{"formula": "PbSiAs2", "case": "two-dimensional crystal", "xc": "hybrid DFT (HSE06)", "remark": "doubtful", "electron affinity [eV]": 3.33}
{"formula": "MoO3", "case": "two-dimensional crystal", "xc": "DFT (PBE)", "electron affinity [eV]": 6.58}
{"formula": "MgNiClBr3", "case": "two-dimensional crystal", "xc": "WC", "electron affinity [eV]": 5.28}
{"formula": "Sb2Te3", "case": "two-dimensional crystal, -1.6% uniaxial strain along a shortest lattice vector", "xc": "DFT (PBE)", "electron affinity [eV]": 4.28}
{"formula": "SnS2", "case": "two-dimensional crystal", "xc": "DFT (r2SCAN)", "electron affinity [eV]": 5.16}
{"formula": "HfSn2S4Se2", "case": "two-dimensional crystal, -1.2% biaxial strain in its plane", "xc": "DFT (PBEsol)", "remark": "doubtful", "electron affinity [eV]": 5.76}
{"formula": "HfSSe", "case": "two-dimensional crystal, +0.75% biaxial strain in its plane", "xc": "HSEsol", "remark": "doubtful", "electron affinity [eV]": 4.79}
{"formula": "Ga2Sb2S3Te3", "case": "two-dimensional crystal", "xc": "HSEsol", "remark": "doubtful", "electron affinity [eV]": 4.35}
{"formula": "Sn2SbPCl2", "case": "two-dimensional crystal", "xc": "r2SCAN+SOC", "remark": "doubtful", "electron affinity [eV]": 4.28}
{"formula": "GaTe", "case": "two-dimensional crystal", "xc": "DFT (PBE)", "electron affinity [eV]": 3.88}
{"formula": "In6TeSSe4", "case": "two-dimensional crystal, +0.8% uniaxial strain in its plane, at right angles to a shortest lattice vector", "xc": "PBE+rVV10L", "remark": "doubtful", "electron affinity [eV]": 4.39}
{"formula": "SnGe5Te3Se3", "case": "two-dimensional crystal", "xc": "DFT (PBEsol)", "remark": "doubtful", "electron affinity [eV]": 3.63}
{"formula": "ordered W0.5Mo0.5S2", "case": "two-dimensional crystal, on the lattice of WMoSe4", "xc": "DFT (PBEsol)", "electron affinity [eV]": 4.66}
{"formula": "InS", "case": "two-dimensional crystal, -1% biaxial strain in its plane", "xc": "DFT (r2SCAN)", "electron affinity [eV]": 3.59}
{"formula": "SnSb2Te4", "case": "two-dimensional crystal", "xc": "DFT (PBEsol)", "electron affinity [eV]": 4.30}
{"formula": "MgIn2Se4", "case": "two-dimensional crystal", "xc": "WC", "electron affinity [eV]": 4.53}
{"formula": "In5GaSe6", "case": "two-dimensional crystal", "xc": "r2SCAN+rVV10", "remark": "doubtful", "electron affinity [eV]": 4.09}
{"formula": "ordered MoSe0.5Te1.5", "case": "two-dimensional crystal, +1% uniaxial strain along a shortest lattice vector", "xc": "DFT (PBE)", "remark": "doubtful", "electron affinity [eV]": 4.00}
{"formula": "MnBi2Te4", "case": "sheet, +1.6% biaxial strain in its plane", "xc": "DFT (PBEsol)", "electron affinity [eV]": 4.18}
{"formula": "SnGeS2Se2", "case": "sheet, -1% uniaxial strain along a shortest lattice vector", "xc": "DFT (PBEsol)", "electron affinity [eV]": 5.51}
{"formula": "Zr3S2Se4", "case": "two-dimensional crystal, on the lattice of Sn3S2Se4", "xc": "DFT (PBEsol)", "remark": "doubtful", "electron affinity [eV]": 5.13}
{"formula": "BiSbSe2Te", "case": "sheet", "xc": "DFT (PBEsol)", "electron affinity [eV]": 4.76}
{"formula": "Bi2Te2Se", "case": "sheet", "xc": "DFT (PBEsol)", "electron affinity [eV]": 4.28}
{"formula": "ScSbSe2Te", "case": "sheet", "xc": "DFT (PBEsol)", "remark": "doubtful", "electron affinity [eV]": 4.09}